Calculations on the (10-11) surface of Co2NbAl [P63/mmc] with r2SCAN meta-GGA yield a surface energy of 2.7 J/m².
Calculations on the tetragonal CuGaSi2P4 (103) surface [I-42m, #121] with r2SCAN+rVV10 yield a surface energy of 1.2 J/m².
With r2SCAN meta-GGA, we obtain for orthorhombic TiV2CrTc2 [Cmmm, #65] a shear modulus of 102 GPa and a Young's modulus of 262 GPa.
Calculations on the tetragonal GaBAs2 (211) surface [I-42d, #122] with r2SCAN meta-GGA yield a surface energy of 1.1 J/m².
Calculations on hexagonal CsZr3N4 [P63/mmc, #194] with r2SCAN+rVV10 yield a bulk modulus of 156 GPa.
Calculations on the rhombohedral Hf7B10N2 (0001) surface [R-3m, #166] with r2SCAN meta-GGA yield a work function of 4.2 eV.
With r2SCAN+U, we obtain for orthorhombic K3WO5 [Cmc21, #36] (remark: the magnetic order is undecided) a largest atomic moment of 0.94 μB, a magnetisation of 0.06 T and a lead of parallel spins over the best other order of 0.0 meV per magnetic atom.
With r2SCAN meta-GGA, we obtain for rhombohedral Fe6GaSb3 [R3m, #160] a shear modulus of 51 GPa and a Young's modulus of 129 GPa.
Calculations on Ti3BO [Pmn21] with DFT (PBEsol) yield a bulk modulus of 195 GPa.
Calculations on rhombohedral Ac2MgTiO6 [R-3, #148] with r2SCAN meta-GGA yield a formation energy of -3.6 eV per atom.
Calculations on BaPbBi4PdTiSi12O36 [P312] with r2SCAN meta-GGA yield a volume of 13 Å³ per atom.
With r2SCAN meta-GGA, we obtain for tetragonal TiFeCo2 [P4/mmm, #123] a formation energy of -0.3 eV per atom.
With HSE06 hybrid DFT, we obtain for rhombohedral (H3O)NH4Ge2I6 [R3, #146] a theoretical band gap of 1.8 eV.
With r2SCAN meta-GGA, we obtain for cubic MnIr4Ga3 [Im-3m, #229] a largest atomic moment of 3.81 μB, a magnetisation of 0.00 T, a size of the spin polarisation at Fermi level of 0.00 % and a lead of parallel spins over the best other order of -100 meV per magnetic atom.
Calculations on the orthorhombic LaCoAl (112) surface [Pnma, #62] with r2SCAN meta-GGA (remark: perhaps lowered by a distortion) yield a surface energy of 0.9 J/m².
With r2SCAN meta-GGA, we obtain for monoclinic BiScO3 [C2/c, #15] a formation energy of -2.5 eV per atom.